Relaxed structures from a DFT study of C substituting for Si at the Σ3 (111)[1-10] symmetric tilt grain boundary in diamond-cubic Si

They can include metastable forms and reference structures, such as a clean host or a free molecule. Learned potentials proposed many of the starting structures, and made any amorphous part.

A periodic cell (CSi215), relaxed in r2SCAN:
216
Lattice="16.3327 0 0 0 16.3327 0 0 0 16.3327" pbc="T T T"
Si 2.721 0 0.001
Si 8.17 0.005 0.008
Si 0 2.72 0.01
Si 5.439 2.724 0.006
Si 8.167 5.443 0.006
Si 13.606 5.447 0.01
Si 5.437 8.162 0.008
Si 10.885 8.168 0.001
Si 2.715 10.883 0.008
Si 8.164 10.89 0.005
Si 13.61 10.886 0.006
Si 5.443 13.61 0.005
Si 10.891 13.617 0.008
Si 16.329 13.614 0.006
Si 13.614 0.05 0.051
Si 10.936 2.728 0.052
Si 2.671 5.439 0.051
Si 16.325 8.117 0.052
Si 4.079 1.362 1.364
Si 9.537 1.368 1.37
Si 14.976 1.435 1.437
Si 1.285 4.077 1.437
Si 6.803 4.084 1.366
Si 12.322 4.091 1.437
Si 14.963 6.732 1.437
Si 4.069 6.8 1.37
Si 9.527 6.806 1.364
Si 1.353 9.516 1.37
Si 6.802 9.525 1.367
Si 12.248 9.526 1.364
Si 4.079 12.248 1.367
Si 9.528 12.252 1.367
Si 14.97 12.25 1.366
Si 1.359 14.975 1.364
Si 6.805 14.975 1.367
Si 12.254 14.984 1.37
Si 0 0.008 2.722
Si 5.439 0.004 2.726
Si 10.935 0.049 2.731
Si 2.712 2.72 2.722
Si 8.168 2.725 2.727
Si 5.438 5.442 2.727
Si 10.894 5.447 2.722
Si 2.672 8.119 2.731
Si 8.168 8.164 2.726
Si 13.606 8.159 2.722
Si 5.43 10.876 2.729
Si 10.89 10.886 2.726
Si 16.328 10.885 2.727
Si 2.717 13.614 2.726
Si 8.177 13.624 2.729
Si 13.611 13.615 2.727
Si 13.807 2.921 2.923
Si 16.133 5.247 2.923
Si 1.286 1.435 4.079
Si 6.803 1.365 4.085
Si 12.321 1.435 4.092
Si 4.072 4.084 4.085
Si 9.535 4.084 4.085
C 14.97 4.083 4.087
Si 1.286 6.732 4.092
Si 12.321 6.732 4.078
Si 6.803 6.803 4.085
Si 4.053 9.5 4.086
Si 9.554 9.499 4.087
Si 14.97 9.518 4.085
Si 6.803 12.25 4.086
Si 1.356 12.25 4.085
Si 12.25 12.25 4.085
Si 4.053 15 4.087
Si 9.553 15 4.086
Si 14.97 14.982 4.085
Si 13.806 5.248 5.249
Si 16.134 2.919 5.25
Si 2.671 0.049 5.441
Si 8.167 0.004 5.446
Si 13.606 0.008 5.449
Si 5.438 2.725 5.444
Si 10.894 2.72 5.449
Si 2.712 5.447 5.449
Si 8.168 5.442 5.444
Si 10.936 8.117 5.442
Si 0 8.159 5.449
Si 5.44 8.163 5.446
Si 2.716 10.886 5.446
Si 8.177 10.876 5.443
Si 13.611 10.885 5.444
Si 5.43 13.624 5.443
Si 10.89 13.614 5.446
Si 16.328 13.615 5.444
Si 14.963 1.434 6.735
Si 1.286 4.09 6.735
Si 12.32 4.077 6.734
Si 14.976 6.733 6.734
Si 4.069 1.368 6.801
Si 9.528 1.362 6.807
Si 6.803 4.084 6.805
Si 4.079 6.805 6.808
Si 9.537 6.799 6.802
Si 1.359 9.526 6.807
Si 6.805 9.525 6.805
Si 12.254 9.516 6.802
Si 9.528 12.248 6.805
Si 4.078 12.252 6.805
Si 14.97 12.25 6.805
Si 1.352 14.984 6.801
Si 6.801 14.975 6.805
Si 12.248 14.975 6.808
Si 16.325 0.048 8.121
Si 2.672 2.728 8.121
Si 10.934 5.439 8.121
Si 13.615 8.119 8.121
Si 5.436 0.006 8.164
Si 10.885 0 8.17
Si 8.167 2.724 8.165
Si 13.606 2.72 8.161
Si 0 5.447 8.161
Si 5.439 5.443 8.165
Si 2.721 8.168 8.169
Si 8.171 8.162 8.164
Si 5.443 10.89 8.166
Si 10.892 10.883 8.164
Si 16.329 10.886 8.165
Si 2.715 13.617 8.164
Si 8.164 13.611 8.166
Si 13.61 13.614 8.165
Si 1.353 1.368 9.518
Si 6.802 1.365 9.527
Si 12.248 1.362 9.527
Si 4.054 4.083 9.503
Si 9.553 4.084 9.503
Si 14.97 4.084 9.52
Si 1.359 6.806 9.527
Si 6.805 6.802 9.527
Si 12.254 6.8 9.518
Si 4.082 9.528 9.53
Si 9.527 9.526 9.528
Si 14.969 9.5 9.503
Si 12.251 12.248 9.527
Si 1.356 12.252 9.527
Si 6.803 12.25 9.529
Si 4.079 14.974 9.528
Si 9.525 14.972 9.53
Si 14.971 14.999 9.503
Si 2.715 0.006 10.885
Si 8.164 0.003 10.892
Si 13.61 0.004 10.888
Si 5.43 2.726 10.879
Si 10.89 2.724 10.888
Si 16.328 2.725 10.887
Si 2.716 5.444 10.888
Si 8.177 5.441 10.879
Si 13.611 5.442 10.887
Si 5.443 8.164 10.892
Si 10.892 8.162 10.885
Si 16.33 8.163 10.888
Si 2.717 10.89 10.892
Si 8.165 10.888 10.89
Si 13.613 10.877 10.879
Si 5.441 13.612 10.89
Si 10.889 13.611 10.892
Si 16.327 13.623 10.879
Si 4.079 1.365 12.251
Si 9.528 1.365 12.254
Si 14.97 1.364 12.252
Si 1.356 4.084 12.252
Si 6.804 4.084 12.253
Si 12.25 4.084 12.252
Si 4.078 6.802 12.254
Si 9.528 6.802 12.251
Si 14.97 6.803 12.252
Si 1.356 9.525 12.254
Si 6.803 9.527 12.252
Si 12.251 9.525 12.251
Si 14.97 12.25 12.253
Si 4.08 12.25 12.252
Si 9.526 12.25 12.252
Si 1.356 14.975 12.251
Si 6.803 14.973 12.252
Si 12.251 14.975 12.254
Si 5.443 0.003 13.613
Si 10.891 0.005 13.619
Si 16.329 0.004 13.616
Si 2.717 2.724 13.616
Si 8.178 2.727 13.627
Si 13.611 2.725 13.617
Si 5.429 5.441 13.626
Si 10.89 5.443 13.616
Si 16.328 5.442 13.617
Si 2.715 8.162 13.619
Si 8.164 8.164 13.612
Si 13.61 8.164 13.616
Si 5.441 10.888 13.614
Si 10.889 10.89 13.612
Si 16.327 10.876 13.627
Si 2.717 13.61 13.613
Si 8.165 13.612 13.614
Si 13.613 13.624 13.626
Si 1.359 1.362 14.976
Si 6.805 1.365 14.977
Si 12.254 1.368 14.986
Si 4.053 4.085 15.003
Si 9.554 4.082 15.003
Si 14.97 4.084 14.983
Si 1.353 6.8 14.986
Si 6.801 6.802 14.977
Si 12.248 6.806 14.976
Si 4.08 9.526 14.976
Si 9.525 9.529 14.974
Si 14.971 9.499 15.003
Si 1.356 12.248 14.977
Si 6.803 12.25 14.975
Si 12.251 12.252 14.977
Si 4.082 14.971 14.974
Si 9.527 14.974 14.976
Si 14.969 15.001 15.003

A periodic cell (CSi179), relaxed in r2SCAN:
180
Lattice="11.549 0 0 5.7745 10.0017 0 0 0 31.4711" pbc="T T T"
Si 3.848 1.113 1.202
Si 7.697 1.116 1.213
Si 11.546 1.113 1.202
Si 5.775 4.445 1.213
Si 9.619 4.445 1.213
Si 13.472 4.445 1.203
Si 7.697 7.78 1.202
Si 11.545 7.781 1.203
Si 15.397 7.781 1.203
Si 1.923 0.002 1.993
Si 5.771 0.002 1.998
Si 9.624 0.002 1.998
Si 3.847 3.334 1.998
Si 7.697 3.335 2.023
Si 11.547 3.334 1.998
Si 5.774 6.67 1.998
Si 9.621 6.67 1.998
Si 13.472 6.669 1.99
Si 13.472 6.669 4.348
Si 1.923 0.001 4.351
Si 5.77 0.002 4.358
Si 9.625 0.002 4.358
Si 3.847 3.332 4.358
Si 7.697 3.335 4.394
Si 11.548 3.332 4.358
Si 5.774 6.671 4.358
Si 9.62 6.671 4.358
Si 1.923 2.22 5.148
Si 3.847 5.558 5.136
Si 11.548 5.558 5.136
Si 5.776 8.894 5.147
Si 9.619 8.894 5.147
Si 13.472 8.891 5.136
Si 5.761 2.217 5.166
Si 9.634 2.217 5.167
Si 7.697 5.571 5.166
Si 1.923 2.217 7.51
Si 5.753 2.212 7.534
Si 9.643 2.211 7.534
Si 3.847 5.558 7.493
Si 7.698 5.58 7.534
Si 11.548 5.558 7.494
Si 5.778 8.894 7.51
Si 9.617 8.894 7.51
Si 13.472 8.89 7.493
Si 3.818 1.095 8.345
Si 7.698 1.109 8.283
Si 11.578 1.094 8.345
Si 5.77 4.448 8.283
Si 9.626 4.447 8.283
Si 13.472 4.445 8.28
Si 7.698 7.814 8.345
Si 11.547 7.78 8.28
Si 15.398 7.78 8.28
Si 7.698 1.11 10.634
Si 5.772 4.447 10.634
Si 9.624 4.447 10.634
Si 13.473 4.442 10.636
Si 11.544 7.782 10.636
Si 15.4 7.782 10.636
Si 3.801 1.085 10.729
Si 11.595 1.085 10.73
Si 7.698 7.834 10.729
Si 5.774 0.004 11.42
Si 9.622 0.004 11.42
Si 3.852 3.333 11.42
Si 7.698 3.334 11.402
Si 11.545 3.333 11.42
Si 5.776 6.666 11.42
Si 9.62 6.666 11.42
Si 13.473 6.668 11.411
Si 1.924 0.001 11.765
Si 7.698 3.334 13.749
C 1.925 -0.001 13.77
Si 5.708 0.002 13.764
Si 9.69 0.002 13.764
Si 3.817 3.275 13.764
Si 11.58 3.275 13.764
Si 5.809 6.724 13.764
Si 9.589 6.724 13.764
Si 13.473 6.668 13.763
Si 1.924 1.921 14.442
Si 6.034 9.041 14.442
Si 9.364 9.04 14.442
Si 5.777 2.224 14.533
Si 9.62 2.225 14.534
Si 3.846 5.558 14.549
Si 7.699 5.553 14.533
Si 11.552 5.558 14.549
Si 13.474 8.887 14.549
Si 1.924 2.168 16.845
Si 5.821 8.919 16.846
Si 9.575 8.919 16.846
Si 5.777 2.225 16.906
Si 9.62 2.225 16.906
Si 3.847 5.558 16.918
Si 7.698 5.553 16.905
Si 11.55 5.558 16.918
Si 13.473 8.889 16.918
Si 1.923 0.001 17.748
Si 3.833 3.319 17.668
Si 7.698 3.335 17.699
Si 11.563 3.319 17.669
Si 5.779 6.689 17.668
Si 9.617 6.689 17.669
Si 13.473 6.668 17.71
Si 11.527 9.997 17.669
Si 15.418 9.997 17.669
Si 3.839 3.328 20.035
Si 11.558 3.327 20.035
Si 5.775 6.68 20.035
Si 9.622 6.68 20.035
Si 11.537 9.998 20.035
Si 15.409 9.998 20.035
Si 1.924 0.001 20.091
Si 7.698 3.335 20.051
Si 13.473 6.668 20.063
Si 3.853 1.114 20.849
Si 7.698 1.105 20.819
Si 11.544 1.114 20.85
Si 5.767 4.45 20.819
Si 9.63 4.449 20.819
Si 13.473 4.442 20.84
Si 7.698 7.775 20.849
Si 11.545 7.781 20.84
Si 15.4 7.781 20.84
Si 3.851 1.114 23.208
Si 7.698 1.109 23.186
Si 11.545 1.114 23.208
Si 5.77 4.448 23.186
Si 9.626 4.448 23.186
Si 13.472 4.444 23.201
Si 7.698 7.777 23.208
Si 11.546 7.781 23.201
Si 15.399 7.781 23.201
Si 1.923 2.224 23.995
Si 5.777 2.226 23.985
Si 9.618 2.226 23.985
Si 3.848 5.558 23.988
Si 7.698 5.553 23.985
Si 11.547 5.557 23.988
Si 5.773 8.891 23.995
Si 9.623 8.891 23.995
Si 13.472 8.892 23.988
Si 5.775 2.225 26.349
Si 9.62 2.225 26.349
Si 7.697 5.555 26.349
Si 1.923 2.225 26.356
Si 3.848 5.558 26.35
Si 11.547 5.558 26.35
Si 5.772 8.891 26.356
Si 9.623 8.892 26.356
Si 13.472 8.892 26.35
Si 1.923 0.001 27.143
Si 5.774 0.003 27.141
Si 9.621 0.003 27.141
Si 3.85 3.336 27.141
Si 7.697 3.335 27.144
Si 11.545 3.336 27.141
Si 5.773 6.667 27.141
Si 9.621 6.667 27.141
Si 13.472 6.669 27.14
Si 1.923 0.002 29.502
Si 5.774 0.003 29.502
Si 9.62 0.003 29.502
Si 3.85 3.336 29.502
Si 7.697 3.336 29.504
Si 11.545 3.336 29.502
Si 5.773 6.667 29.502
Si 9.621 6.667 29.502
Si 13.472 6.669 29.501
Si 3.848 1.113 30.293
Si 7.697 1.115 30.301
Si 11.546 1.113 30.293
Si 5.774 4.446 30.301
Si 9.62 4.446 30.301
Si 13.472 4.446 30.293
Si 7.697 7.78 30.293
Si 11.546 7.781 30.293
Si 15.397 7.781 30.293

A periodic cell (CSi179), relaxed in r2SCAN:
180
Lattice="11.549 0 0 5.7745 10.0017 0 0 0 31.4711" pbc="T T T"
Si 3.845 1.118 1.177
Si 7.695 1.121 1.181
Si 11.544 1.118 1.177
Si 5.772 4.453 1.176
Si 9.618 4.453 1.177
Si 13.469 4.452 1.177
Si 7.695 7.784 1.177
Si 11.542 7.784 1.181
Si 15.397 7.784 1.181
Si 1.921 0.006 1.967
Si 5.77 0.007 1.971
Si 9.62 0.007 1.971
Si 3.846 3.341 1.967
Si 7.695 3.345 1.977
Si 11.544 3.341 1.967
Si 5.774 6.672 1.977
Si 9.616 6.672 1.977
Si 13.47 6.674 1.971
Si 1.921 0.006 4.325
Si 5.769 0.009 4.331
Si 9.621 0.008 4.331
Si 3.846 3.342 4.325
Si 7.695 3.348 4.34
Si 11.544 3.342 4.325
Si 5.776 6.672 4.34
Si 9.614 6.672 4.34
Si 13.47 6.673 4.331
Si 1.921 2.23 5.108
Si 5.77 2.233 5.119
Si 9.62 2.233 5.119
Si 3.848 5.562 5.119
Si 11.543 5.562 5.119
Si 5.773 8.897 5.119
Si 9.617 8.897 5.119
Si 13.47 8.898 5.114
Si 7.695 5.564 5.162
Si 1.921 2.231 7.466
Si 5.769 2.234 7.48
Si 9.622 2.234 7.48
Si 3.848 5.562 7.48
Si 7.696 5.565 7.544
Si 11.543 5.562 7.48
Si 5.774 8.898 7.48
Si 9.617 8.898 7.48
Si 13.47 8.899 7.472
Si 3.844 1.121 8.258
Si 7.696 1.12 8.259
Si 11.547 1.121 8.258
Si 5.754 4.444 8.308
Si 9.638 4.444 8.308
Si 13.47 4.451 8.258
Si 7.696 7.808 8.308
Si 11.545 7.787 8.259
Si 15.395 7.787 8.259
Si 3.84 1.122 10.614
Si 7.695 1.118 10.615
Si 11.551 1.123 10.614
Si 13.47 4.446 10.614
Si 11.546 7.787 10.615
Si 15.394 7.787 10.615
Si 5.742 4.436 10.684
Si 9.65 4.436 10.684
Si 7.696 7.821 10.683
Si 5.768 0.009 11.396
Si 9.624 0.01 11.396
Si 7.696 3.337 11.413
Si 5.767 6.678 11.413
Si 9.624 6.678 11.413
Si 13.47 6.672 11.397
Si 1.921 0.069 11.477
Si 3.793 3.311 11.476
Si 11.598 3.311 11.476
Si 5.775 0.007 13.75
Si 9.617 0.006 13.749
Si 7.697 3.339 13.758
Si 5.768 6.68 13.758
Si 9.625 6.68 13.758
Si 13.471 6.68 13.75
Si 1.921 0.313 13.858
Si 3.585 3.191 13.856
Si 11.808 3.19 13.857
C 1.922 2.231 14.524
Si 5.703 2.223 14.534
Si 9.691 2.222 14.534
Si 3.805 5.51 14.533
Si 11.588 5.509 14.534
Si 7.697 5.566 14.529
Si 13.471 8.899 14.539
Si 5.799 8.965 14.534
Si 9.594 8.965 14.534
Si 1.921 2.228 16.555
Si 5.77 2.224 16.9
Si 9.621 2.223 16.9
Si 3.84 5.565 16.9
Si 7.696 5.564 16.901
Si 11.551 5.565 16.9
Si 5.765 8.9 16.9
Si 9.626 8.9 16.9
Si 13.47 8.897 16.911
Si 1.921 0.056 17.594
Si 3.802 3.315 17.595
Si 11.588 3.315 17.595
Si 5.771 0.007 17.697
Si 9.62 0.007 17.698
Si 7.695 3.338 17.68
Si 5.768 6.675 17.68
Si 9.623 6.676 17.68
Si 13.47 6.674 17.697
Si 1.922 0.042 19.977
Si 5.771 0.007 20.048
Si 9.62 0.007 20.048
Si 3.818 3.325 19.978
Si 7.696 3.338 20.032
Si 11.575 3.324 19.977
Si 5.769 6.677 20.031
Si 9.623 6.677 20.032
Si 13.47 6.675 20.048
Si 3.841 1.122 20.812
Si 7.696 1.12 20.83
Si 11.551 1.122 20.812
Si 5.753 4.442 20.785
Si 9.64 4.442 20.785
Si 13.471 4.445 20.812
Si 7.696 7.809 20.784
Si 11.545 7.786 20.829
Si 15.396 7.785 20.829
Si 3.842 1.12 23.174
Si 7.695 1.119 23.186
Si 11.549 1.12 23.174
Si 5.76 4.446 23.154
Si 9.631 4.446 23.153
Si 13.47 4.447 23.174
Si 7.696 7.798 23.153
Si 11.544 7.785 23.186
Si 15.396 7.785 23.186
Si 7.695 5.563 23.928
Si 1.921 2.229 23.971
Si 5.767 2.23 23.964
Si 9.623 2.23 23.964
Si 3.845 5.56 23.964
Si 11.546 5.559 23.964
Si 5.773 8.899 23.964
Si 9.618 8.899 23.964
Si 13.47 8.897 23.972
Si 1.921 2.229 26.331
Si 5.769 2.23 26.326
Si 9.622 2.23 26.326
Si 3.846 5.561 26.326
Si 7.695 5.563 26.3
Si 11.545 5.561 26.326
Si 5.772 8.898 26.325
Si 9.618 8.898 26.326
Si 13.47 8.897 26.331
Si 1.921 0.006 27.119
Si 5.769 0.007 27.116
Si 9.621 0.007 27.116
Si 3.846 3.34 27.119
Si 7.695 3.344 27.107
Si 11.545 3.34 27.119
Si 5.773 6.673 27.107
Si 9.617 6.673 27.107
Si 13.47 6.673 27.117
Si 1.921 0.006 29.477
Si 5.77 0.007 29.477
Si 9.62 0.006 29.477
Si 3.846 3.341 29.477
Si 7.695 3.343 29.469
Si 11.544 3.341 29.477
Si 5.772 6.673 29.47
Si 9.618 6.673 29.47
Si 13.47 6.674 29.477
Si 3.845 1.118 30.268
Si 7.695 1.121 30.269
Si 11.545 1.118 30.268
Si 5.772 4.453 30.267
Si 9.618 4.453 30.267
Si 13.469 4.452 30.268
Si 7.695 7.784 30.267
Si 11.542 7.784 30.269
Si 15.397 7.784 30.269
